formula  symmetry  system  method  surface energy [J/m2]
RbGdMo2O8  Pbcn  (031) surface  r2SCAN meta-GGA  0.43
Zr6AuIn  Pm-3  (221) surface  r2SCAN meta-GGA  1.85
(110)-oriented SrGa₂As₂ surface  #10  -  r2SCAN meta-GGA  0.64
(010)-oriented Hf₁₅TaC₈N₈ surface  #1  -  r2SCAN meta-GGA  2.36
(102)-oriented MgBeSe₂ surface  #122  -  r2SCAN meta-GGA  0.50
SrLa8Sc7O24  P-1  (010) surface  r2SCAN meta-GGA  1.03
(201)-oriented Lu₂Au₂Sn surface  #127  -  r2SCAN meta-GGA  1.09
Ba2N  R-3m  (0001) surface  r2SCAN+rVV10  0.38